Computed values

Calculations on an Y substitutional on Hf next to a F substitutional on O (Y_Hf–F_O) in monoclinic hafnia (0 charge state, on the oxygen site with 3 hafnium neighbors between 2.04 and 2.14 Å) with r2SCAN (remark: such values missed their lab check) yield an initial-state chemical shift of the oxygen 1s binding energy, referenced to the perfect lattice, for the atom with the higher value of 2 distinct kinds lying 3.3 Å from the centre of the defect of 0.07 eV, an initial-state chemical shift of the oxygen 1s binding energy for one atom 3.4 Å from the centre of the defect, referenced to the perfect lattice of 0.06 eV, an initial-state chemical shift of the oxygen 1s binding energy for one atom 3.5 Å from the centre of the defect, referenced to the perfect lattice of 0.04 eV, an initial-state O 1s BE shift vs. the perfect crystal (avg. of 2 atoms, 3.6 Å from defect center) of 0.08 eV, an initial-state chemical shift of the oxygen 1s binding energy for one atom 4.8 Å from the centre of the defect, referenced to the perfect lattice of 0.21 eV and an initial-state chemical shift of the oxygen 1s binding energy for one atom 5.0 Å from the centre of the defect, referenced to the perfect lattice of 0.23 eV.
Calculations on Al on Ga's site next to Mg on Ga's site in β-Ga2O3 (space group C2/m) (charge -1, on the Ga site with 6 O at 1.94 to 2.08 Å) with r2SCAN (remark: such values missed their lab check) yield an initial-state chemical shift of the oxygen 1s binding energy for one atom 3.2 Å from the centre of the defect, referenced to the perfect lattice of -0.49 eV, an initial-state O 1s core-level binding-energy shift relative to the perfect crystal (single atom 3.3 Å from the defect center, lower value of the 2 inequivalent sites at that distance) of -1.02 eV, an initial-state chemical shift of the oxygen 1s binding energy, referenced to the perfect lattice, for the atom with the higher value of 2 distinct kinds lying 3.3 Å from the centre of the defect of -0.40 eV and an initial-state chemical shift of the oxygen 1s binding energy for one atom 3.4 Å from the centre of the defect, referenced to the perfect lattice of -0.76 eV.
With r2SCAN, we obtain for a Hf substitutional on Y next to an Al substitutional on Y (Hf_Y–Al_Y) in C-type yttria (defect charge -1, 6-fold Y site (Y–O 2.25–2.33 Å) and 6-fold Y site (Y–O 2.28 Å)) (remark: such values missed their lab check) an average initial-state O 1s core-level shift (CLS, binding-energy scale) from pristine bulk for 2 atoms in the shell 3.3 Å from the defect center, higher in value of the shell's 2 environments of 0.01 eV, an initial-state chemical shift of the oxygen 1s binding energy for one atom 4.4 Å from the centre of the defect, referenced to the perfect lattice of -0.14 eV, an initial-state O 1s core-level binding-energy shift relative to the perfect crystal (single atom 4.5 Å from the defect center, lower value of the 2 inequivalent sites at that distance) of -0.41 eV, an initial-state chemical shift of the oxygen 1s binding energy, referenced to the perfect lattice, for the atom with the higher value of 2 distinct kinds lying 4.5 Å from the centre of the defect of -0.01 eV and an initial-state chemical shift of the oxygen 1s binding energy for one atom 4.8 Å from the centre of the defect, referenced to the perfect lattice of -0.43 eV.